When the (001) surface of Sc2Se3 [Fddd] (5.7 Å film) is calculated with r²SCAN, the ionization energy is 5.4 eV. We ran optB88-vdW on a neutral native La interstitial in monoclinic La<sub>2</sub>NaTe<sub>4</sub>Tl [P2/m] (32-atom cell, from the pure elements) (remark: doubtful: it includes the strain energy of another functional's geometry) and found that its defect formation energy is 0.3 eV. We ran r²SCAN+D3(BJ) on trigonal S<sub>4</sub>SnW [P-3m1] and found that its lattice constant a is 3.365 Å and its lattice constant c is 24.64 Å. We ran rVV10 on a neutral Nb-site vacancy (site 4 of 4) in rhombohedral MoNb<sub>4</sub>S<sub>10</sub> [R3m] (45-atom cell, from the pure elements) and found that its defect formation energy is 5.0 eV. When a (110)-oriented orthorhombic Ge<sub>3</sub>Pd<sub>2</sub>Sc<sub>2</sub> surface [Cmcm] (7.8 Å film) is calculated with r²SCAN, the mean distance to the nearest neighbour is 2.557 Å, the distance between the film's outermost nuclei is 6.728 Å and the shortest distance between two atoms is 2.447 Å. When a substitutional Si impurity at the P site in monoclinic AsIn<sub>5</sub>P<sub>2</sub>Sb<sub>2</sub> [Cm] (1 in 6) is calculated with BEEF-vdW (remark: doubtful: it includes the strain energy of another functional's geometry), the substitution energy is 1.3 eV. We ran GGA-PBEsol on a (100)-oriented orthorhombic GaIn<sub>2</sub>SeTe<sub>2</sub> surface [Imm2] (4.2 Å film) and found that its work function is 4.8 eV. When a substitutional Sc impurity at the Hf site (8-fold site) in tetragonal GeHf<sub>3</sub>O<sub>8</sub> [I-42m] (1 in 12) is calculated with HSE (remark: doubtful: it includes the strain energy of another functional's geometry), the substitution energy is 3.7 eV.